Calculated properties

When a V_Si-3H complex near the Si$_4$O$_5$N$_2$/Si(001) interface (1.0 Å from interface 1 on the Si side) is calculated with HISS (remark: one site in one model; a nearby site is lower; a lower state of another sort isn't counted; not checked against measurements), the total detachment energy of 3 H to free atoms at unchanged charge state -1 is 9.27 eV. We ran HISS on a Si vacancy with added 3 H near the interface of amorphous SiO2 on amorphous InGaZnO4 (1.8 Å into the amorphous SiO2 from interface 1) (remark: one site in one model; includes a wider rearrangement of the stack; not checked against measurements) and found that its total detachment energy of 3 H to free atoms at unchanged charge state +2 is 12.61 eV, its total detachment energy of 3 H to free atoms at unchanged charge state +1 is 13.14 eV, its total detachment energy of 3 H to free atoms at unchanged charge state 0 is 13.41 eV, its binding energy against dissociation into 3 free H atoms (positive = bound), at E$_F$ = E$_V$ of amorphous InGaZnO$_4$ is 13.99 eV and its passivation energy gain relative to 3 free H atoms (positive = bound), for a midgap Fermi level in a-InGaZnO$_4$ is 13.29 eV. When a V_Si-3H complex near the Si$_3$N$_4$/Si(001) interface (1.2 Å from interface 1 on the Si side) is calculated with r2SCAN (remark: one site in one model; includes a wider rearrangement of the stack; its rebonding leaves an atom further out short of a bond; a nearby site is lower; a lower state of another sort isn't counted; its depth differs with its charge; not checked against measurements), the binding energy relative to 3 free H atoms (positive if bound), Fermi level at the VBM of Si is 8.32 eV.